ordered In$_{0.125}$Al$_{0.875}$As (space group Pmm2) by PBEsol => average volume per atom 24 Å³ per atom
Ba$_2$Pb$_4$HfO$_8$ (space group I4/mmm), 6 GPa by r2SCAN => average volume per atom 18 Å³ per atom
ordered Cd$_{0.6}$Hg$_{0.4}$Se$_{0.4}$Te$_{0.6}$ (space group Cm), (001)-plane biaxial strain: +0.8% by MACE-MPA-0 (machine-learned potential) => average volume per atom 35 Å³ per atom
Si$_5$C$_3$ (space group P$\bar{4}$m2), 6 GPa by r2SCAN => average volume per atom 12 Å³ per atom